DFT results

crystal & space group & system & functional & remark & magnetic moment per atom [μB/atom] \\
\hline
monoclinic Co2 Ni4 Pd3 & C2/m & - & HSE12 & - & 0.95 \\
ZrNiAl-type GdPdAl & - & - & PBEsol+SOC & - & 2.37 \\
hexagonal Co1 Ni1 Ru2 & P-6m2 & (11-20)-oriented surface, 7.8 Å slab & DFT-LDA & - & 0.40 \\
IrRh2Co5 & C2221 & - & GGA-PBEsol & - & 1.02 \\
hexagonal C2 Ga1 Mn4 Zn1 & P-6m2 & - & GGA-PBEsol & - & 0.90 \\
tetragonal Cr1 Cu8 & I4/mmm & (1 1 0)-oriented surface, 10.8 Å slab & HISS & - & 0.50 \\
hexagonal Co3 Si1 U2 & P63/mmc & - & GGA-PBEsol & - & 0.04 \\
orthorhombic Cu1 Hf1 Mg1 O4 & Imma & - & HSE & - & 0.14 \\
1T-Li2NiO2 & - & (0001)-oriented surface, 9.9 Å slab & PBEsol+U & - & 0.40 \\
CoNiCu3 & R3m & (11-20) surface, 5.0 Å film & r²SCAN & - & 0.50 \\
Ni3Fe & P4/nmm & (100) surface, 3.7 Å film & GGA-PBEsol & - & 1.27 \\
rhombohedral Al1 Co1 Ni1 Pt1 & R3m & (11-20)-oriented surface, 4.0 Å slab & r²SCAN & - & 0.61 \\
Cr1 Mo1 & - & slab model of the (110) surface, roughly 10 Å in thickness, outermost Cr sites occupied by Fe & GGA-PBEsol & doubtful & 0.11 \\
monoclinic Ag2 Cr2 Mn1 S6 & C2/m & (0 1 0)-oriented surface, 15.4 Å slab & HISS & - & 0.82 \\
cubic Fe1 Mn1 Sn1 Ta1 & F-43m & (1 1 0)-oriented surface, 6.4 Å slab & GGA-PBEsol & - & 0.52 \\
rhombohedral Fe3 Ga2 & R-3m & - & GGA-PBEsol & - & 1.08 \\
orthorhombic Ag3 Co5 & Cmmm & - & GGA-PBEsol & - & 1.04 \\
D019 TiCo3 & P63/mmc & (0001)-oriented surface, 8.2 Å slab & r²SCAN & doubtful & 0.78 \\
FePd3Cu & Cmcm & (110) surface, 7.6 Å film & r²SCAN+rVV10 & - & 0.88 \\
orthorhombic Bi1 Cl1 Mn1 S2 & Pnma & (0 1 0)-oriented surface, 7.7 Å slab & HSE & not the ground state & 1.00 \\
monoclinic Fe2 Ni5 Pt2 & C2/m & - & vdW-DF-cx & - & 1.07 \\
CrP & - & (100) film, about 9 Å thick, with V for the outermost Cr & r²SCAN & doubtful & 0.37 \\
Pu3Ga & Pm-3m & (111) surface, 10.3 Å film & EV93 & not the ground state & 4.41 \\
Hf3 Pd1 Ru2 & - & slab model of the (101) surface, film thickness ~12 Å, {310}-oriented with respect to the parent cubic axes, Co in place of the outermost Ru & GGA-PBEsol & - & 0.02 \\